First-principles data

InTe (space group P63/mmc), ultrathin sheet, 3 layers thick | PBE+D3 | electron affinity 4.22 eV
Ru5Pt (space group P-6m2), copper incorporated on the ruthenium sublattice (Cu_{Ru}) (site 3 of 3), (0001)-oriented, in-plane biaxial strain of +1.5%, 1 of 20 sites doped | DFT-PBE | lattice constant a 2.776 Å | lattice constant c 12.90 Å | mean distance from the doped site to its 12 nearest neighbours 2.718 Å | change in volume per atom -0.217 %
HgSbSe3, sheet | PBEsol+D3 | hole mass (harmonic mean over directions) 0.248 m_e
TiMoAl6 (space group C2/m), Pb substituting for Mo, 1 in 6 | r2SCAN+rVV10 (remark: doubtful: it includes the strain energy of another functional's geometry) | substitution energy 4.75 eV